{"formula": "Ca1 O2", "sg": "C2/c", "xc": "DFT-PBEsol", "minimum optical phonon frequency ω_min at the Γ point (imaginary modes negative) [cm⁻¹]": 165.4, "average high-frequency dielectric constant": 3.484, "isotropically averaged refractive index n(λ → ∞)": 1.867, "experiment": "Ca1 O2 (tetragonal, I4/mmm): refractive index 1.895 (at 589 nm)"}
{"formula": "Al1 As1 P1 Sc1", "sg": "R3m", "xc": "DFT-PBEsol", "minimum optical phonon frequency ω_min at the Γ point (imaginary modes negative) [cm⁻¹]": 19.13, "average high-frequency dielectric constant": 9.378, "isotropically averaged refractive index n(λ → ∞)": 3.062}
{"formula": "O8 Sc4 Ti1", "sg": "C2/m", "case": "+1.5% biaxial strain in the (010) plane", "xc": "DFT (r2SCAN)", "minimum optical phonon frequency ω_min at the Γ point (imaginary modes negative) [cm⁻¹]": -195.5, "average high-frequency dielectric constant": 4.426, "isotropically averaged refractive index n(λ → ∞)": 2.104}
{"formula": "O5 Pb1 Sr1 Zr1", "sg": "P-1", "xc": "SevenNet-0 (machine-learned potential)", "minimum optical phonon frequency ω_min at the Γ point (imaginary modes negative) [cm⁻¹]": 39.70}
{"formula": "L12 Pt3Ag", "sg": "Pm-3m", "case": "-0.8% uniaxial strain along [001]", "xc": "PET-OMat-S (machine-learned potential)", "minimum optical phonon frequency ω_min at the Γ point (imaginary modes negative) [cm⁻¹]": 109.0}
{"formula": "TiWSe2Te2", "sg": "P3m1", "xc": "r2SCAN+rVV10", "minimum optical phonon frequency ω_min at the Γ point (imaginary modes negative) [cm⁻¹]": 20.84}
{"formula": "La1 Ni2 O1 P1", "sg": "Cmcm", "xc": "DFT-PBEsol", "minimum optical phonon frequency ω_min at the Γ point (imaginary modes negative) [cm⁻¹]": 79.25}
{"formula": "CdSnS2", "sg": "P4/mmm", "xc": "SevenNet-0 (machine-learned potential)", "minimum optical phonon frequency ω_min at the Γ point (imaginary modes negative) [cm⁻¹]": -62.22}